Calculated properties

## reaction TiCpCl3* + H* → TiCl3* + CpH* on Al-terminated Al3Ti(110) precovered with 17.1 H per nm², simulation cell of 1.4 nm² in the surface plane
harmonic transition-state theory on r2SCAN+rVV10//rev-vdW-DF2 results
remark: the same calculation in rev-vdW-DF2 missed its lab check on clean surfaces' barriers; the layer rearranges into a higher form than its reference, and a lower one may exist; the barrier may be too high, as the path starts above the reactants' lowest state; the search may have missed a lower arrangement of the layer; a lower path, on which other bonds change too, may exist; the path may rise further; only an estimate, as no saddle converged; may be too fast, as any rise to the separated fragments isn't counted
log10 of the forward rate constant in s⁻¹ (200 °C, per site at unit coverages): -28.2
log10 of the forward rate constant in s⁻¹ (300 °C, per site at unit coverages): -20.8
log10 of the forward rate constant in s⁻¹ (400 °C, per site at unit coverages): -15.6

## reaction SiHCl3* → SiHCl2* + Cl* on Si-terminated C54-TiSi2(111) precovered with 3.9 (Cp) per nm², simulation cell of 1.82 nm² in the surface plane
optB88-vdW//rev-vdW-DF2 results
remark: the same calculation in rev-vdW-DF2 missed its lab check on clean surfaces' barriers; the layer has a lower arrangement that the search missed; the clean surface's cell may differ in width
energy of the transition state less that on the clean surface, both relative to the gas: 1.22 eV

## Lu:Hf₀.₅Zr₀.₅O₂ in the antipolar Pbca phase, 6.25 cation% Lu, with compensating V_O on 1.56% of O sites, 0% biaxial strain relative to the polar phase's (001) plane, lowest-energy orientation for this phase, one Hf₁₅Zr₁₅Lu₂O₆₃ SQS cell
r2SCAN+rVV10 results
effective coordination number of O: 3.4
mean bond length of O: 2.144 Å

## F⁻/NH₄⁺ attack on the Si–O bond of Si(NH₂)₂(OH)–OSiH₃ (SiON cluster model) in water, associative mechanism, 3 additional explicit waters, preformed etchant complex at 1 mol/L
r2SCAN-D4/SMD//B3LYP-D4 results
remark: this method missed its lab check; probably overstates the barrier, as another protonated group would leave first
Gibbs energy barrier at 25 °C (largest rise from the reactants or any minimum reached first, even off the path): 72.8 kJ/mol
log10 of the Eyring rate per bond in s⁻¹ (25 °C, 1 mol/L of preassociated etchant): 0.0

## regular Si-Si bond with added 2 H near the interface of SiO2 on relaxed Si0.5Ge0.5(001), 0.7 angstroms inside the Si₀.₅Ge₀.₅ from interface 2
DFT-HSE06 results
remark: one site in one model; this method missed its lab check
isotropic Si-29 hyperfine coupling of the atom with the most spin (charge state +1): -356.6 MHz

## wurtzite gallium nitride (P6₃mc), defect pair of Be at the Ga position and F at the N position, charge -1, C1 but nearly Cs symmetry, local vibrational mode: the highest of 4
PBEsol at r2SCAN's lattice results
remark: may lie within the host's longitudinal optical band
harmonic wavenumber: 731 cm-1

## hydrolysis of the Si–Br bond in Si(SiH₃)₃–Br (a cluster model of halogen-etched silicon) in aqueous solution, neat H₂O, associative path, 6 added explicit H₂O
r2SCAN-D4/SMD//B3LYP-D4 results
remark: this method missed its lab check; the change with temperature is unreliable; rough, as its top isn't a saddle
log10 of the Eyring rate per bond in s⁻¹ (80 °C, in pure water): 7.5
log10 of the Eyring rate per bond in s⁻¹ (160 °C, in pure water): 7.0

## o-hafnium oxide (Pca2₁), defect pair of Mg at the Hf position and a missing O atom, charge -1, spin 1/2, on the O site with 3 Hf at a mean 2.10 Å, about C1 symmetry, nucleus: O with 3 Hf at 2.06 to 2.15 Å and 1 Mg at 2.47 Å, 4.18 Å from the atom with the most spin
r2SCAN on HSE06 geometries results
remark: the electron may be partly the host's own; in a test radical the isotropic part was over 25% off the all-electron value
isotropic ¹⁷O hyperfine coupling a: -16.3 MHz
axial ¹⁷O hyperfine coupling b (A∥ = a + 2b): -2.02 MHz

## an extra N atom in amorphous W2C, in one cell, at the most stable site, with nearby atoms W 2.05, W 2.05, W 2.06, W 2.09, W 2.13 Å away, without zero-point energy
PBEsol on rescaled r2SCAN geometries results
remark: not checked against measurements; a learned potential made the glass
solution energy at the most stable site (per atom, from N2 gas): -1.43 eV

## wurtzite AlN doped with Zr (6.25% of cation sites), charge-compensated by cation vacancies (2.08% of cation sites), (0001) film biaxially strained by -3%, one Al₄₄Zr₃N₄₈ SQS, P reversal in 48 f.u., lowest path found, path unconstrained
r2SCAN+rVV10 results
remark: not checked against measurements
switching barrier: 71.6 meV per formula unit

## boron nitride (F4̄3m), Cr interstitial, neutral charge state
DFT-PBEsol results
remark: from a small supercell, whose images affect the defect strongly
distance from Cr to N (the 6th nearest N): 1.98 Å

## aqueous cleavage of the Ga-O bond of [Ga(OH)3-OSi(OH)3]⁻ (a cluster model of a silicate of Ga) by H2O2 (keeping its O-O bond), extra explicit H2O: 3, etchant: 1 mol/L, path: alternative to lowest found, mechanism: metal binds incoming group first
ωB97M-V/SMD//B3LYP-D4 results
remark: this method missed its lab check; the metal has fewer neighbors than in many solids, so may react far more easily than its film; the metal may hold too few waters; ωB97M-V's barriers on metals are below measured ones; forms with a further bridge, which can be much lower, were left out
Gibbs energy barrier at 25 °C (largest rise from the reactants or any minimum reached first): 74.6 kJ/mol

## zinc-blende GaSb (F-43m), Se on Sb's site, with the pure elements as reservoirs
rev-vdW-DF2 with HSE06 band edges results
remark: an unsure finite-size correction; not checked against measurements
formation energy with Fermi level in mid gap: -0.22 eV
most stable charge with Fermi level in mid gap: 1 e

## outward diffusion of H at the Sc-terminated ScSi(010) surface, axes c < a < b, the most weakly bound atom of an adsorbed layer of 10.3 H atoms/nm² (6 per cell), with the others left on the surface, from its most stable site up to 2.15 Å deep to that on the surface
BEEF-vdW on rescaled rev-vdW-DF2 geometries results
remark: not checked against measurements
overall barrier (without zero-point energy): 0.41 eV

## Si(100)-(2×1), with one H on each dimer atom, band of the skeletal bend at Si bonded to C, two O and Si (mixed with the Si-Si stretch of Si bonded to C, two O and Si; the highest in wavenumber of 3 such; one mode per cell) at the reacting site after the step Si-H* + SiPh(OMe)3 → Si-SiPh(OMe)2* + MeOH, 1.2 nm² cell
r2SCAN+rVV10 results
remark: the product may have lower forms
share of the named motion in the band: 40 %

## a-InZnO (In:Zn = 1:2), nearest metal to an H on metal at interstitial H (charge -1)
LAK ΔSCF on r2SCAN geometries results
remark: not checked against measurements; a learned potential made the glass; some sites may ionize in a larger cell; some sites aren't minima in HSE06; some sites include a lasting rearrangement of the glass; most sites probably have a lower form
scatter (1σ) of the core-level Zn 2p binding-energy shift (over 24 sites where that is Zn): 0.23 eV

## cristobalite-like germanium diselenide (I4̄2d), I at the Se position
r2SCAN+rVV10 results
distance from the I atom to its nearest neighbour, Ge (charge -1): 2.52 Å
displacement of the I atom from the lattice site (charge -1): 0.15 Å

## gaseous BPhCl2, name: dichloro(phenyl)borane
binary-encounter-Bethe (BEB) theory on Hartree-Fock orbitals with an ωB97M-V threshold results
remark: not checked against measurements
total electron-impact ionization cross section at 10 eV: 0.131 Å²
total electron-impact ionization cross section at 12 eV: 0.786 Å²
total electron-impact ionization cross section at 15 eV: 2.59 Å²
total electron-impact ionization cross section at 20 eV: 6.77 Å²
total electron-impact ionization cross section at 30 eV: 13.0 Å²
total electron-impact ionization cross section at 50 eV: 18.4 Å²

## amorphous InGaZnO_x (In/Ga/Zn molar ratio 1/3/6), O atom (bonded to 1 In, 1 Ga and 1 Zn; to 1 In, 2 Ga and 1 Zn without the defect; 3.02 Å from the defect) at interstitial H (charge +1; as a hydroxyl; nearest metals Zn at 2.4 Å, Zn at 2.4 Å, Zn at 2.5 Å, Ga at 2.6 Å and Zn at 2.6 Å)
DFT-r2SCAN results
remark: not checked against measurements; a learned potential made the glass; without the cell's charged background, about 0.2 eV higher per unit of positive charge; with the core hole its sign may differ
initial-state O 1s binding-energy shift (relative to its element's mean in the defect-free film): -0.17 eV
initial-state O 1s binding-energy shift (relative to the same atom without the defect): -0.81 eV

## amorphous In-Ga-Zn oxide (In:Ga:Zn = 1:3:2), Ga atom (bonded to 4 O; 1.61 Å from the defect) at an O vacancy (charge 0; the missing O was bonded to 3 Ga; nearest metals Ga at 1.6 Å, Ga at 2.5 Å, Zn at 2.6 Å, Ga at 2.6 Å and Ga at 3.3 Å)
DFT-r2SCAN results
remark: such values missed their lab check; a learned potential made the glass
quadrupole coupling C_Q of ⁷¹Ga: 43.8 MHz
field-gradient asymmetry η: 0.32

## MgZn₇Se₈ (F4̄3m), Br at the Se position, ordered alloy, 16e site, 3 Zn + 1 Mg neighbours at a mean 2.47 Å
DD-RSH-CAM + a hydrogenic model with r2SCAN's band mass results
remark: this method missed its lab check
transition level above valence band (+1/0): 3.18 eV
transition level below conduction band (+1/0): 0.02 eV

## second intermediate in the HF₂⁻-mediated aqueous cleavage of the Si-Si bond of the silicon model cluster Si(SiH₃)(OH)₂-SiH₃, 4 further explicit waters, etchant at 1 mol/L, associative path; at this point: adduct
B3LYP-D4/C-PCM results
Si-Si distance (bond to the leaving group): 2.357 Å
Si-F distance (new bond): 1.879 Å
angle between the new bond and the bond to the leaving group: 84 degrees

## aqueous scission of the Si-Si bond in SiH₂-Si by F⁻ together with NH₄⁺ on the edge of a 10-atom silicon cage terminated with H, a cluster model of Si (100), associative mechanism, 3 additional explicit waters, preformed etchant complex at 1 mol/L
LC-ωPBE-D3(BJ)/SMD//B3LYP-D4 results
remark: this method missed its lab check
Gibbs energy of the reactant complex relative to the separated reactants (25 °C): 24.5 kJ/mol
Gibbs energy of the first transition state relative to the separated reactants (Si-F forms, 25 °C): 60.6 kJ/mol
Gibbs energy of the first intermediate relative to the separated reactants (adduct, 25 °C): 57.0 kJ/mol
Gibbs energy of the second transition state relative to the separated reactants (Si-Si breaks, 25 °C): 119.7 kJ/mol
Gibbs energy of the second intermediate relative to the separated reactants (with the bond broken and a new group on the center, 25 °C): 97.9 kJ/mol
Gibbs energy of the third transition state relative to the separated reactants (Si-O forms and H transfer, 25 °C): 116.2 kJ/mol

## β-Si3N4(0001) with 6.0 NH2 and 6.0 NH per nm², band of the Si-N stretch of NH2 bonded to Hf and Si (the lower in wavenumber of 2 such; one mode per cell) at the reacting site after the step N-H* + N-Hf(NH2)3* → (N)2Hf(NH2)2* + NH3 (earlier: HfCl4 binds at N-H and loses Cl as HCl, then NH3 replaces the grafted group's Cl with NH2, releasing HCl (three times)), 1.5 nm² cell
rev-vdW-DF2 results
remark: not checked against measurements; the product may have lower forms
infrared intensity (per cell, field normal to the surface): 26 km/mol